F adsorbed on free-standing monolayer 1T-ZrS<sub>2</sub>; rev-vdW-DF2 (remark: depends on the cell's size; the same atoms are lower as another defect; one charge is never the lowest in HSE06 (negative U); such values missed their lab check); trap level E<sub>t</sub> − E<sub>v</sub> (0/+1) -0.41 eV; trap depth E<sub>c</sub> − E<sub>t</sub> (0/+1) 1.55 eV; Fermi-level position of the +1/0 charge-state transition, with the vacuum level as zero -7.01 eV
entrance-channel complex of the gas-phase Ga(CH<sub>3</sub>)<sub>3</sub> + HCOOH → Ga(HCOO)(CH<sub>3</sub>)<sub>2</sub> + CH<sub>4</sub> protolysis, singlet spin state; ωB97X-D3(BJ); entropy minus the summed entropies of the isolated reactants, all at 1 bar and 298 K -157.8 J/(mol K); Hirshfeld charge of the first reactant fragment -0.16 e
breakdown of Mo(CO)(NO) already adsorbed on molybdenum (321) into Mo(CO)* and NO*; harmonic transition-state theory on RPBE//rev-vdW-DF2; log10 of the rate constant of the forward reaction in s⁻¹ at 200 °C 5.5; log10 of the rate constant of the forward reaction in s⁻¹ at 300 °C 6.9; log10 of the rate constant of the forward reaction in s⁻¹ at 400 °C 7.8; common logarithm of the rate constant of the back reaction in s⁻¹ per site, at 300 °C and unit coverages 11.4
WC [#187], randomly located carbon vacancy defects (V_C), 2.9 defects per 100 lattice sites, i.e. 6% of the C sublattice; PBEsol; DOS at E<sub>F</sub> 0.22 states/(eV atom)